With transition-state theory on optB88-vdW//r2SCAN+rVV10 (no better than guessing on published processes), we obtain for the initial uptake of HfCl4 after the inhibitor pyridine (100 Pa; a full layer wherever it stays) on bare Cu(111) versus methylated amorphous SiO2 (a model of SiOCH), with 2.8 Si-CH3 and 1.4 OH per nm² (precursor at 10 Pa) (remark: r2SCAN+rVV10 missed its lab check on sticking probabilities; first steps on ideal surfaces, not a film's selectivity; one patch of a glass that a learned potential made; the limits are for a further step that takes 1 s or no time; the slab may have a lower form; this approach missed its lab check on selectivity; uptake on Cu(111) is rough) a log10 uptake-rate ratio, Cu(111) over SiOCH, at 150 °C (lower bound) of -8.0, a log10 uptake-rate ratio, Cu(111) over SiOCH, at 250 °C (lower bound) of -9.0, a log10 uptake-rate ratio, Cu(111) over SiOCH, at 350 °C (lower bound) of -9.5, an upper bound on log10 of the uptake-rate ratio, Cu(111) to SiOCH, at 150 °C of 0.1, an upper bound on log10 of the uptake-rate ratio, Cu(111) to SiOCH, at 250 °C of 0.5 and an upper bound on log10 of the uptake-rate ratio, Cu(111) to SiOCH, at 350 °C of 1.0.